Calculated properties

Compound  Symmetry  System  Functional  Remark  Result
α-Al2O3  R-3c  Ni on Al's site, charge -2, spin 1/2, about C1 symmetry, nucleus: O with 3 Al at 1.79 to 1.90 Å and 1 Ni at 2.24 Å, 2.24 Å from the atom with the most spin  r2SCAN on HSE06 geometries  in a test radical the isotropic part was over 25% off the all-electron value  isotropic part of the ¹⁷O hyperfine tensor -29.3 MHz; electron–nuclear dipolar coupling constant T for ¹⁷O (A∥ = A_iso + 2T) -4.94 MHz
monoclinic HfO2  P21/c  N on O's site next to Sc on Hf's site, charge -1, spin 1/2, on the O site with 4 Hf at a mean 2.20 Å, about C1 symmetry, nucleus: O with 3 Hf at 2.04 to 2.16 Å, 2.78 Å from the atom with the most spin  PBEsol on HSE06 geometries  this charge is never the stable one  isotropic part of the ¹⁷O hyperfine tensor -6.67 MHz; electron–nuclear dipolar coupling constant T for ¹⁷O (A∥ = A_iso + 2T) -7.00 MHz; ¹⁷O C_Q -0.53 MHz; net spin within the atom's Voronoi cell 0.044 electrons
ZnO  -  Ag–vacancy defect pair (Ag_{Zn}–V_{Zn}), charge 0, spin 1/2, about Cs symmetry, nucleus: O with 3 Zn at 2.01 Å, with the most spin  PBEsol on HSE06 geometries  not a gapped ground state in this method  isotropic part of the ¹⁷O hyperfine tensor -16.2 MHz; electron–nuclear dipolar coupling constant T for ¹⁷O (A∥ = A_iso + 2T) -54.7 MHz; ¹⁷O C_Q -2.75 MHz; net spin within the atom's Voronoi cell 0.398 electrons
β-Ga2O3  C2/m  Rh dopant on a Ga site (Rh_{Ga}), charge +2, spin 1, on the Ga site with 6 O at a mean 2.00 Å, about Cs symmetry, nucleus: O with 1 Rh at 1.91 Å and 2 Ga at 1.91 Å, 1.91 Å from the atom with the most spin  HSE06  -  isotropic part of the ¹⁷O hyperfine tensor -11.0 MHz; electron–nuclear dipolar coupling constant T for ¹⁷O (A∥ = A_iso + 2T) -13.2 MHz; net spin within the atom's Voronoi cell 0.192 electrons; s-orbital spin population in the atom's PAW sphere 0.004 electrons; N_p↑ − N_p↓ in the atom's PAW sphere 0.159 electrons
monoclinic ZrO2  P21/c  Cl on O's site next to Sr on Zr's site, charge -2, spin 1/2, on the O site with 3 Zr at a mean 2.09 Å, about C1 symmetry, nucleus: O with 4 Zr at 2.13 to 2.23 Å, 2.15 Å from the atom with the most spin  PBEsol on HSE06 geometries  -  isotropic part of the ¹⁷O hyperfine tensor 0.90 MHz; electron–nuclear dipolar coupling constant T for ¹⁷O (A∥ = A_iso + 2T) -2.60 MHz; ¹⁷O C_Q -0.97 MHz; net spin within the atom's Voronoi cell 0.036 electrons
α-quartz GeO2  P3_121  germanium–oxygen divacancy (V_{Ge}–V_{O}), charge +1, spin 1/2, about C1 symmetry, nucleus: O with 1 Ge at 1.77 Å, with the most spin  PBEsol on HSE06 geometries  -  isotropic part of the ¹⁷O hyperfine tensor -16.2 MHz; electron–nuclear dipolar coupling constant T for ¹⁷O (A∥ = A_iso + 2T) -116 MHz; ¹⁷O C_Q -11.6 MHz; net spin within the atom's Voronoi cell 0.814 electrons
cubic Y2O3  Ia-3  Sb dopant on an Y site (Sb_{Y}), charge -3, spin 1/2, on the Y site with 6 O at a mean 2.28 Å, about C2 symmetry, nucleus: O with 1 Sb at 2.15 Å and 3 Y at 2.15 to 2.18 Å, 2.15 Å from the atom with the most spin, mean of 2 alike  DD-PBE0 on HSE06 geometries  this charge is never the stable one  isotropic part of the ¹⁷O hyperfine tensor -24.5 MHz; electron–nuclear dipolar coupling constant T for ¹⁷O (A∥ = A_iso + 2T) -13.1 MHz; ¹⁷O C_Q -2.21 MHz; net spin within the atom's Voronoi cell 0.091 electrons
ZrSiO4  I41/amd  Y on Zr's site next to a vacancy of O, charge 0, spin 1/2, about Cs symmetry, nucleus: O with 1 Si at 1.61 Å and 2 Zr at 2.23 to 2.25 Å, 1.61 Å from the atom with the most spin  DD-PBE0 on HSE06 geometries  this charge is never the stable one  isotropic part of the ¹⁷O hyperfine tensor -54.6 MHz; electron–nuclear dipolar coupling constant T for ¹⁷O (A∥ = A_iso + 2T) -14.1 MHz; ¹⁷O C_Q 3.49 MHz; net spin within the atom's Voronoi cell 0.088 electrons
ZrHfO4  Pc  La–Si defect pair (La_{Hf}–Si_{Hf}), polar orthorhombic phase, Hf and Zr in alternate (001) planes, charge 0, spin 1/2, about C1 symmetry, nucleus: O with 2 Hf at 2.07 to 2.12 Å and 1 Zr at 2.14 Å, 2.55 Å from the atom with the most spin  PBEsol on HSE06 geometries  a lower, rearranged state exists  isotropic part of the ¹⁷O hyperfine tensor -7.44 MHz; electron–nuclear dipolar coupling constant T for ¹⁷O (A∥ = A_iso + 2T) -13.4 MHz; ¹⁷O C_Q 1.06 MHz; net spin within the atom's Voronoi cell 0.085 electrons
MgO  -  Ga–Ga defect pair (Ga_{Mg}–Ga_{Mg}), charge -1, spin 1/2, about C2h symmetry, nucleus: O with 5 Mg at 2.01 to 2.15 Å and 1 Ga at 2.23 Å, 2.23 Å from the atom with the most spin, mean of 4 alike  HSE06  this charge is never the stable one  isotropic part of the ¹⁷O hyperfine tensor -53.4 MHz; electron–nuclear dipolar coupling constant T for ¹⁷O (A∥ = A_iso + 2T) -7.53 MHz; ¹⁷O C_Q -0.45 MHz; electric field gradient asymmetry parameter 0.30; net spin within the atom's Voronoi cell 0.047 electrons; s-orbital spin population in the atom's PAW sphere 0.006 electrons
HfSiO4  I41/amd  Zn on Hf's site, charge -1, spin 1/2, about Cs symmetry, nucleus: O with 1 Si at 1.61 Å and 2 Hf at 2.12 to 2.25 Å, 2.67 Å from the atom with the most spin, mean of 2 alike  r2SCAN on HSE06 geometries  this charge is never the stable one; in a test radical the isotropic part was over 25% off the all-electron value  isotropic part of the ¹⁷O hyperfine tensor -1.82 MHz; electron–nuclear dipolar coupling constant T for ¹⁷O (A∥ = A_iso + 2T) -5.29 MHz
low quartz (SiO2)  -  S–Sn defect pair (S_{O}–Sn_{Si}), charge -1, spin 1/2, about C1 symmetry, nucleus: O with 2 Si at 1.60 to 1.62 Å, 4.34 Å from the atom with the most spin  DD-PBE0 on HSE06 geometries  -  isotropic part of the ¹⁷O hyperfine tensor -4.76 MHz; electron–nuclear dipolar coupling constant T for ¹⁷O (A∥ = A_iso + 2T) -1.12 MHz; ¹⁷O C_Q -4.62 MHz; net spin within the atom's Voronoi cell 0.006 electrons